tetragonal CrCu₂ in I4/mmm, #139 was studied in r²SCAN (remark: not the ground state; doubtful), where its density equals 8.713 g/cm³, its average distance from each atom to its closest neighbor equals 2.406 Å, its cell parameter a equals 2.406 Å, its c equals 11.80 Å and its ⟨d⟩ from the Cr site to its 12 NNs equals 2.541 Å.
monoclinic HfGe₂Si₃N₈ in Cc, #9 was studied in LAK, where its effective mass of electrons equals 0.43 mₑ.
Within GFN1-xTB (tight binding), Ga4SbN3 in P63mc is found to have an incompressibility of 78 GPa.
Within GFN1-xTB (tight binding), hexagonal TiMo₂TaS₈ in P6̄m2, #187 (remark: doubtful: it relaxed to a cell whose proportions differ from the given one's by over 8%) is found to have a DOS within ~0.4 eV of EF of 0.416 states/eV per atom.
Within HSE06, NaScTi2O6 in R3 is found to have a mean atomic volume of 10.9 Å³/atom.
Within PBEsol, orthorhombic Ru₅Al₃ in Cmmm, #65 (remark: not the ground state) is found to have a formation energy of -0.35 eV atom⁻¹.
Within PBEsol, monoclinic HfTi₂Se₆ in C2/m, #12 is found to have a mean atomic volume of 22.9 Å³/atom.
trigonal Ba₃Mn₂FeO₉ in P3m1, #156 ((0001) biaxial strain, ε = +0.75%) was studied in PBEsol, where its magnetic moment equals 0.27 μB per atom.
Within DD-r2SCANH, orthorhombic OF₂ in Pnma, #62 is found to have a calculated band gap of 10.12 eV.
monoclinic Sr₂Ca₂MgCdP₄ in Cm, #8 (under uniaxial strain of -1% in the [100] direction) was studied in MACE-MPA-0+D3(BJ) (machine-learned potential), where its strain energy equals 0.540 meV/atom and its uniaxial stress (tension positive) equals -0.734 GPa.
Within r²SCAN, rhombohedral InB₄P₃Sb₂ in R3m, #160 is found to have a DOS within ~0.2 eV of EF of 0.057 states/eV per atom.
Ba2MgS3 in P-3m1 was studied in PBEsol, where its effective mass of electrons equals 0.43 mₑ.
Within r²SCAN, rhombohedral Sc₄PtCdAlGa in R3m, #160 (in the Sc₄PtZnAlGa lattice) is found to have an average distance from each atom to its closest neighbor of 2.783 Å and a ⟨d⟩ from the Cd site to its 14 NNs of 3.099 Å.
Within TM, cubic Sr₃ZnO₄ in Pm3̄m, #221 is found to have a mean atomic volume of 15.7 Å³/atom.
orthorhombic Pb₂ZrTiO₆ in Pmm2, #25 (+1.5% equibiaxial strain in (001), other strain components zero) was studied in MACE-MPA-0 (machine-learned potential) (remark: doubtful: it relaxed to a cell whose proportions differ from the given one's by over 8%), where its strain energy equals 5.081 meV/atom and its mean in-plane stress σ∥ (positive = tensile) equals 3.575 GPa.
Within GFN1-xTB (tight binding), orthorhombic InGa₄P₂As₃ in Imm2, #44 is found to have a mean atomic volume of 23.6 Å³/atom.
Within PBEsol, CeGd2In3 in P4/mmm is found to have a calculated band gap of 0.00 eV.
SmAsSe in P4/nmm (-2.4% biaxial strain in the (001) plane) was studied in SevenNet-0 (machine-learned potential), where its mean atomic volume equals 23.1 Å³/atom.
tetragonal TaVPd in P4mm, #99 (under 3 GPa pressure) was studied in PBEsol, where its DOS within ~0.2 eV of EF equals 0.889 states/eV per atom.
Within SOGGA, orthorhombic TaRuCoAl in Pmmm, #47 (in the TaRuCoCu lattice) is found to have a DOS within ~0.2 eV of EF of 0.568 states/eV per atom, a ⟨vF⟩ of 3.896 10⁵ m/s and a highest spin moment of any atom of 0.000 Bohr magnetons.
Within HSE06, cubic SiN₂ in Pa3̄, #205 (under uniaxial strain of -1.2% in the [001] direction) is found to have an effective mass of electrons of 0.61 mₑ.
Within TASK, ErSnO in P4/nmm is found to have a calculated band gap of 0.00 eV.
tetragonal RuRh₂Al₃ in P4/mmm, #123 was studied in r²SCAN, where its mean atomic volume equals 13.2 Å³/atom.
Within PBEsol, monoclinic KCrO₂ in C2/m, #12 is found to have a cell parameter a of 5.209 Å, a lattice parameter b of 3.050 Å, a c of 6.163 Å, a density of 4.360 g/cm³, an average distance from each atom to its closest neighbor of 2.167 Å and a β (conventional cell) of 106.8 degrees.